Computed values

crystal; space group; method; Hill shear modulus [GPa]; isotropic Young's modulus in the Voigt–Reuss–Hill (VRH) scheme [GPa]; C11 [GPa]; C12 [GPa]; C13 [GPa]; C33 [GPa]
Cd4Zn3S7; R3m; PET-OMat-S (machine-learned potential); 22.36; 59.43; 90.05; 40.35; 37.98; 109.4
Sr2ScAgO4; P4/mmm; MACE-MPA-0+D3(BJ) (machine-learned potential); 29.06; 78.83; 197.7; 34.79; 36.72; 212.6
ZnAlSbS; R3m, #160; PBEsol; 27.69; 71.43; 93.67; 36.41; 33.52; 117.2
Cu2ScAlSe4; I-42m, #121; PET-OMat-S (machine-learned potential); 17.27; 47.43; 79.82; 61.49; 52.17; 71.80